Calculations on the β-germanium(IV) nitride (0001) surface (4.6 Å thick) with HSE06@PBE yield a theoretical minimum direct energy gap of 1.518 eV.